r2SCAN+rVV10 with HSE06 band edges run on monoclinic ordered AgAlTe1.5Se0.5 [C2, No. 5], F on the Se site (F_Se), in the growth that favours it most finished: formation energy with Fermi level at valence band top (charge +1) = 1.18 eV, formation energy with Fermi level at valence band top (charge 0) = 2.65 eV, formation energy with Fermi level at valence band top (charge -1) = 3.20 eV
r2SCAN run on PtSbSe [P213], (100) surface, ending in SbSe over 2 Pt finished: tensile surface stress averaged over directions = 2.8 N/m
r2SCAN+rVV10 run on rhombohedral K2Sn(SH)6 [R-3, No. 148] finished: exfoliation energy = 16.7 meV/Å², exfoliation energy = 57 meV/atom, layer ionisation energy = 5.89 eV, layer electron affinity = 2.77 eV
r2SCAN with HSE06 band edges run on BaZn2(PO4)2 [P21/c], Mn on Zn's site, site 4e at 0.43 0.07 0.71 finished: transition level above valence band (+2/+1) = 0.82 eV, transition level below conduction band (+2/+1) = 5.29 eV, transition level above valence band (+1/0) = 2.29 eV, transition level below conduction band (+1/0) = 3.83 eV